First-principles data

* Li5TmMg2Ir2 in R-3m: GGA-PBE theoretical density 5.85 g/cm3, energy relative to the most stable decomposition products 46 meV/atom, total density of states (TDOS) at E_F 0.39 per eV per atom
* K5Fe2P4 in I222: r²SCAN atomic volume 28.5 A^3/atom
* Cs6V2Cl7F5 in P4/mmm: r2SCAN+U atomic volume 26.7 A^3/atom
* Ba4Lu2Ti2O11 in Fmm2: HSE theoretical electronic band gap 4.43 eV
* Li2Fe2(SO4)2F3 in P1, element: Li: r2SCAN+U average binding energy of the Li atoms 4.89 eV/atom, V_avg for 100% Li extraction 4.89 V, Li-induced volumetric strain with respect to the empty framework 2.2 %, E_hull of the fully Li-depleted phase (that phase excluded from the hull) 114 meV/atom, V_avg for complete Li removal 4.89 V
* SmPd6In in I4/mmm: GGA-PBEsol atomic volume 16.4 A^3/atom
* AcNbO4 in P2/c: r²SCAN theoretical density 7.20 g/cm3, energy relative to the most stable decomposition products 23 meV/atom, cohesive energy E_c 6.95 eV/atom
* CeNb3O9 in Ima2: r²SCAN heat of formation -3.07 eV/atom
* Gd2S3-type Sc2O3 in Pnma: GGA-PBE heat of formation -3.38 eV/atom; vs measured: Sc2O3 (Ia-3): formation enthalpy = -1870 kJ/mol
* chalcopyrite magnesium silicon phosphide: LAK net magnetic moment μ 0.00 μB per atom
* Li4FeF7 in F-43m: r2SCAN+U net magnetic moment μ 0.00 μB per atom
* NiAl2O4 in R3m: r2SCAN+U theoretical density 4.46 g/cm3, energy relative to the most stable decomposition products 58 meV/atom; vs measured: NiAl2O4 (Fd-3m): density = 4.45 g/cm³ (293 K)
* BaHgTe in F-43m: GGA-PBE heat of formation -1.02 eV/atom
* Na2Ba2W3O12 in P1: r²SCAN atomic volume 18.2 A^3/atom
* LaBi3Fe4O12 in R3c: r2SCAN+U theoretical density 7.90 g/cm3, energy relative to the most stable decomposition products 12 meV/atom
* CeFe2GeC in Cmcm: GGA-PBEsol log10 of the Kondo temperature T_K in K 3.7, fraction of time with no 4f electrons on Ce within the Kondo model 42 %, average mixing strength of the 4f states from the Fermi energy down to 3 eV below it 165 meV
* PaScRu2 in Fm-3m: r²SCAN theoretical density 10.82 g/cm3, energy relative to the most stable decomposition products 138 meV/atom, cohesive energy E_c 6.29 eV/atom, total density of states (TDOS) at E_F 0.83 per eV per atom
* LiTa3B6 in Amm2: GGA-PBE theoretical density 10.34 g/cm3, energy relative to the most stable decomposition products 84 meV/atom, cohesive energy E_c 6.92 eV/atom, total density of states (TDOS) at E_F 0.52 per eV per atom
* gallium oxyhydroxide in Pca21: HSE theoretical minimum direct band gap 5.21 eV; vs measured: GaO(OH) (α, orthorhombic, Pnma): optical gap = 5.27 eV (direct allowed, sol-gel film on quartz annealed at 300 C, UV-VIS absorption)
* Li2FeScO4 in Imma: r2SCAN+U maximum magnetic moment on an individual atom 4.00 μ_B, saturation magnetization 0.00 T, E(lowest non-FM order) − E(FM) -6 meV per magnetic atom
* Na2Bi2V3F17 in P-1: r2SCAN+rVV10 net magnetic moment μ 0.00 μB per atom
* B2 YAu in Pm-3m, (110) surface: r²SCAN specific surface energy 1.07 J/m2
* H3AsO4 in P1, without spin polarization: r2SCAN+rVV10 theoretical density 3.22 g/cm3, cohesive energy E_c 3.82 eV/atom
* lithium tetrafluoronickelate(II) in P4122: r²SCAN (remark: the magnetic order is undecided) maximum magnetic moment on an individual atom 1.71 μ_B, saturation magnetization 0.00 T, E(lowest non-FM order) − E(FM) 0.0 meV per magnetic atom